## ZrAu2(110) slab [I4/mmm], 5.0 Å slab
r²SCAN results
mean distance to the nearest neighbour: 2.856 Å
distance between the film's outermost nuclei: 2.611 Å
shortest distance between two atoms: 2.856 Å

## InGaAl4Sb6 [Pm], Pb substituting for In, 1 in 4
PBEsol results
theoretical widest gap near the Fermi level: 0.316 eV
theoretical gap between filled and empty levels: 0.000 eV

## Ba3ScFe2O9 [P-3m1], neutral scandium-on-barium antisite (site 2 of 2), 30-atom supercell
PBEsol results
density of states within about 0.4 eV of the Fermi level: 0.264 states/eV per atom
spin polarisation near the Fermi level: -54.60 %
net spin moment of the cell: 13 μB
largest spin moment on one atom: 3.605 μB

## Pt3Cu2 [P4/m]
MEAM (force field) results
elastic constant C44: 71.27 GPa
Poisson's ratio (Hill average): 0.386
longitudinal speed of sound in a polycrystal: 4.039 km/s
transverse speed of sound in a polycrystal: 1.741 km/s
elastic Debye temperature: 243.4 K

## GaAlPSb [Pm], tin atom occupying an aluminum lattice site (site 1 of 3), 1 out of 12
HSE06 results
remark: doubtful: it includes the strain energy of another functional's geometry
substitution energy: 1.88 eV

## SnNb2O6 [C2/c], vanadium atom occupying a niobium lattice site, 1 out of 8
HSE06 results
substitution energy: 1.79 eV

## TaPt5(010) slab [Cmmm], 17.7 Å slab
PBEsol results
theoretical band gap: 0.00 eV

## ordered PtS0.5Se1.5, neutral platinum vacancy (next to 2 S and 4 Se) in a sheet, 24-atom supercell
HSE06 results
electron affinity: 4.84 eV